Simulation summary

When Zr8O8TeSe7 (R3) is calculated with r²SCANh, the net spin moment is 0.00 μB/atom.

We ran r2SCAN on tetragonal ScRh2Sn2 (#129) and found that its net spin moment is 0.00 μB/atom.

When orthorhombic Gd2SnSe5 (#55) is calculated with r2SCAN (remark: the magnetic order is undecided), the net spin moment is 0.00 μB/atom.

We ran r²SCANh on monoclinic Ag8BiCd16Ga7S32 (#8) and found that its net spin moment is 0.00 μB/atom.

When Zn2Ni3SbO8 (P4332) is calculated with r2SCAN, the net spin moment is 0.00 μB/atom.

When tetragonal Sr2CuInO3S (#129) is calculated with PBEsol, the net spin moment is 0.00 μB/atom.

We ran r²SCAN+rVV10 on cubic ordered Mg0.75Hg0.25S (#215) and found that its net spin moment is 0.00 μB/atom.

When tetragonal SrTa2Nb2O6 (#123) is calculated with r2SCAN, the net spin moment is 0.00 μB/atom.

We ran r2SCAN on MnP-type nickel monosilicide and found that its net spin moment is 0.00 μB/atom.

When orthorhombic Sr3Zn4Ga4 (#71) is calculated with r2SCAN, the net spin moment is 0.00 μB/atom.

When orthorhombic Ba2InBi3 (#62) is calculated with r2SCAN, the net spin moment is 0.00 μB/atom.

We ran r2SCAN on monoclinic Pd3Bi2S2 (#12) and found that its net spin moment is 0.00 μB/atom.

We ran r2SCAN on tetragonal Sc2MgCu3 (#123) and found that its net spin moment is 0.00 μB/atom.

When zinc aluminate spinel (#227) is calculated with r²SCAN+rVV10, the net spin moment is 0.00 μB/atom.

When chalcopyrite copper aluminium diselenide is calculated with HSE06+D3, the net spin moment is 0.00 μB/atom.

We ran HSE06 on monoclinic vanadium dioxide (VO2) (#5) (remark: the magnetic order is undecided) and found that its net spin moment is 0.33 μB/atom.

When tetragonal AgCuInGaTe4 (#82) is calculated with HSE06, the net spin moment is 0.00 μB/atom.

We ran r²SCAN+rVV10 on rhombohedral Cs3Ag3Bi2 (#166) and found that its net spin moment is 0.00 μB/atom.

We ran r²SCAN+rVV10 on orthorhombic KCu2TaSe4 (#40) and found that its net spin moment is 0.00 μB/atom.

We ran r2SCAN on Zr2CoNi (Amm2) and found that its net spin moment is 0.00 μB/atom.

We ran PBEsol on chalcopyrite copper aluminum telluride and found that its net spin moment is 0.00 μB/atom.

When hexagonal Ra3Se2O9 (#194) is calculated with r2SCAN, the net spin moment is 0.00 μB/atom.

We ran r²SCAN+rVV10 on BiInS3 (Cmc21) and found that its net spin moment is 0.00 μB/atom.

When Ta8Ir (R-3) is calculated with r2SCAN, the net spin moment is 0.00 μB/atom.